Computed values

Hf4S5Te3 (Pm, No. 6), +0.8% axial strain in the [100] direction / LDA / N(E) within ~0.4 eV of E_F: 0.164 states/eV per atom
Mo2Pt2Se7Te (P3m1, No. 156), keeping the Zr2Pt2Se7Te lattice / r2SCAN+rVV10 (remark: doubtful: two programs disagree under rVV10) / N(E) within ~0.4 eV of E_F: 0.366 states/eV per atom / spin polarisation near the Fermi level: 78.09 % / max. atomic spin moment m_s: 1.990 μ_B
HfCo2Al (I4/mmm, No. 139) / HSEsol / N(E) within ~0.4 eV of E_F: 0.320 states/eV per atom / spin polarisation near the Fermi level: 44.57 % / max. atomic spin moment m_s: 0.991 μ_B
CdBiAs (P3m1, No. 156) / r2SCAN / N(E) within ~0.4 eV of E_F: 0.381 states/eV per atom / frequency of the highest optical mode at Γ in the computed cell: 151.2 cm-1
Al4SbAs3 (Pm-3m, No. 221) / OFR2 / N(E) within ~0.4 eV of E_F: 0.413 states/eV per atom
W2Mo2Si7Ge (I4mm, No. 107), at 3 GPa / r2SCAN+SOC / N(E) within ~0.4 eV of E_F: 0.104 states/eV per atom
Sn4CGe3 (Amm2, No. 38) / r2SCAN / N(E) within ~0.4 eV of E_F: 0.253 states/eV per atom / frequency of the highest optical mode at Γ in the computed cell: 478.1 cm-1
Sn3TiS7Te (P3m1) / BEEF-vdW (remark: doubtful: it relaxed to a cell whose proportions differ from the given one's by over 8%) / N(E) within ~0.4 eV of E_F: 0.235 states/eV per atom
ScGa3Se4Te2 (C2, No. 5) / HSE06 / N(E) within ~0.4 eV of E_F: 0.193 states/eV per atom
VMo3Cu4Al4 (I4mm, No. 107), at 8 GPa / PBEsol / N(E) within ~0.4 eV of E_F: 0.477 states/eV per atom
Sc6SbAs2Se3 (C2/m) / HSE06 / N(E) within ~0.4 eV of E_F: 0.349 states/eV per atom / Voigt–Reuss–Hill shear modulus: 56.36 GPa / Hill Young's modulus E_H: 139.3 GPa / Hill-averaged Poisson ratio: 0.236 / longitudinal wave velocity of the polycrystalline aggregate: 5.646 km/s / shear sound speed (polycrystalline): 3.318 km/s
Pt2AgAu5 (I4/mmm, No. 139) / LAK / N(E) within ~0.4 eV of E_F: 0.356 states/eV per atom
Ba3SrGa4Si4 (P-6m2), -2.25% uniaxial strain along [0001] / HSE06 / N(E) within ~0.4 eV of E_F: 0.358 states/eV per atom / ΔE vs. the undeformed cell: 3.240 meV/atom / σ_uniaxial (tensile > 0): -1.763 GPa
SnGeSi4 (P3m1, No. 156), -1.6% axial strain in the [0001] direction / PBEsol / N(E) within ~0.4 eV of E_F: 0.094 states/eV per atom / ΔE vs. the undeformed cell: 2.670 meV/atom / σ_uniaxial (tensile > 0): -2.376 GPa
VTaGe4 (P-1, No. 2) / optB88-vdW / N(E) within ~0.4 eV of E_F: 0.444 states/eV per atom
Zr2Co (I4/mcm, No. 140) / TPSS / N(E) within ~0.4 eV of E_F: 1.123 states/eV per atom